compound & space group & case & functional & remark & highest phonon wavenumber at q = 0 (without LO–TO splitting) [cm⁻¹] \\
\hline
hexagonal YSi$_{2}$ & - & +3.6% uniaxial strain along [1-100] & HSE & without LO-TO splitting & 469 \\
Zn$_{3}$Cd$_{2}$In$_{2}$S$_{8}$ & F222, No. 22 & -3.6% biaxial strain in the (001) plane & r²SCAN & without LO-TO splitting & 345 \\
monoclinic Ba$_{2}$BiSbO$_{6}$ & - & +1% uniaxial strain along [100] & GGA-PBEsol & without LO-TO splitting & 652 \\
Co$_{3}$Ge & Pm$\bar{3}$m, No. 221 & - & LDA & doubtful; without LO-TO splitting & 302 \\
1T-VSe$_{2}$ & - & +2% uniaxial strain along [0001], other dimensions held & rVV10 & without LO-TO splitting & 308 \\
AgCu$_{3}$Ga$_{2}$ & P3m1, No. 156 & - & PET-OMat-S (machine-learned potential) & without LO-TO splitting & 213 \\
Sc$_{4}$Cu$_{4}$O$_{4}$SSe$_{3}$ & P4mm, No. 99 & - & r²SCAN & without LO-TO splitting & 649 \\
Tl$_{3}$VO$_{4}$ & Imm2, No. 44 & -1.5% uniaxial strain along [100] & GGA-PBEsol & without LO-TO splitting & 822 \\
PbCl$_{2}$ & P2$_{1}$/m, No. 11 & +1.5% biaxial strain in the (100) plane, other dimensions held & HSE & without LO-TO splitting & 184 \\
KNa$_{2}$Hg$_{3}$SbP & R3m, No. 160 & - & r²SCAN & without LO-TO splitting & 266 \\
Sc$_{3}$GeS$_{2}$ & P$\bar{3}$m1, No. 164 & - & GGA-PBEsol & without LO-TO splitting & 322 \\
Ag$_{2}$Ga$_{5}$Al & I4/mmm, No. 139 & - & MACE-MPA-0 (machine-learned potential) & without LO-TO splitting & 175 \\
CrCoNi2 & P4/mmm & on the lattice of CrCoPt2 & HSE & without LO-TO splitting & 233 \\
Rb$_{4}$Ta$_{3}$NbO$_{12}$ & Im$\bar{3}$m, No. 229 & on the lattice of K4Ta3NbO12 & r²SCAN & without LO-TO splitting & 884 \\
GaAl2N3 & P3m1 & +2% biaxial strain in the (0001) plane & GGA-PBEsol & without LO-TO splitting & 757 \\
MnFe$_{2}$Co$_{3}$ & P4/mmm, No. 123 & -2.4% biaxial strain in the (110) plane & GGA-PBEsol & without LO-TO splitting & 322 \\
In$_{3}$P$_{2}$As & C2/m, No. 12 & - & GGA-PBEsol & without LO-TO splitting & 439 \\
CuAl$_{3}$Sb$_{2}$Te$_{2}$ & P$\bar{4}$m2, No. 115 & - & GGA-PBEsol & without LO-TO splitting & 343 \\
CaLiSb & I4/mmm, No. 139 & - & GGA-PBEsol & without LO-TO splitting & 310 \\
Cs$_{2}$MoOBr$_{5}$ & I4mm, No. 107 & -1.5% biaxial strain in the (001) plane & CHGNet 0.3.0 (machine-learned potential) & without LO-TO splitting & 802 \\
HfZr$_{2}$SiC$_{4}$ & P3m1, No. 156 & - & r²SCAN & without LO-TO splitting & 767 \\
ZrSn$_{3}$S$_{3}$Se$_{5}$ & P3m1, No. 156 & - & rVV10 & without LO-TO splitting & 298 \\
ZrCu$_{2}$Ni$_{2}$Ga & Imm2, No. 44 & -1% biaxial strain in the (001) plane & r²SCAN & without LO-TO splitting & 372 \\
MgZn$_{3}$O$_{4}$ & Cmmm, No. 65 & - & GGA-PBEsol & without LO-TO splitting & 520 \\
SrRhZn & P$\bar{6}$m2, No. 187 & - & GGA-PBEsol & without LO-TO splitting & 231 \\
pyrochlore Sc2Si2O7 & Fd-3m & -1% biaxial strain in the (111) plane & r²SCAN+D3(BJ)-ATM & without LO-TO splitting & 911 \\
Zr$_{2}$PdPt$_{3}$Al$_{2}$ & P3m1, No. 156 & - & MACE-MPA-0 (machine-learned potential) & without LO-TO splitting & 315 \\
Al$_{2}$Se$_{2}$Te & I4$_{1}$md, No. 109 & - & r²SCAN & without LO-TO splitting & 432 \\
CdBiSbTe & R3m, No. 160 & on the lattice of CdInSbTe & r²SCAN & without LO-TO splitting & 179 \\
Pb$_{3}$Si$_{2}$ & R$\bar{3}$m, No. 166 & - & LDA & without LO-TO splitting & 437 \\
AlPO$_{4}$ & P2$_{1}$, No. 4 & +2.4% biaxial strain in the (001) plane & GGA-PBEsol & without LO-TO splitting & 1243 \\
MgHfF$_{6}$ & Fm$\bar{3}$m, No. 225 & - & PET-MAD-S 1.6 (machine-learned potential) & without LO-TO splitting & 651 \\